amorphous Ga-Zn-O with Ga:Zn = 5:1, Ga atom (bonded to 4 O; 3.49 Å from the defect) at an O vacancy holding one H (charge +1; as H on metal; the missing O was bonded to 3 Ga; nearest metals Ga at 1.7 Å, Ga at 1.8 Å, Ga at 2.2 Å, Ga at 3.5 Å and Ga at 3.5 Å) by DFT (r2SCAN) (remark: such values missed their lab check; a learned potential made the glass) -> ⁷¹Ga quadrupolar coupling constant C_Q -15.3 MHz, asymmetry parameter η of the electric field gradient tensor 0.58
monoclinic hafnium dioxide (#14), Sn replacing Hf (Sn_Hf), charge -1, spin 1/2, about C1 symmetry by r2SCAN on HSE06 geometries (remark: this charge is never the stable one) -> integrated spin density summed over all Hf sites 0.10 electrons, integrated spin density summed over all O sites 0.50 electrons, integrated spin density summed over all Sn sites 0.40 electrons